Calculated properties

When an O vacancy near the interface of SiO₂ on polar 4H-SiC surfaces (d = 0.7 Å into a-SiO₂ from interface 2, 4H-SiC(0001̄) C face / a-SiO₂) is calculated with HISS (remark: one site in one model; one charge is only metastable; the defect moves or rebonds away from this site; the same calculation in HSE06 missed its lab check), the (0/-2) charge transition level above the VBM of 4H-SiC is 4.00 eV.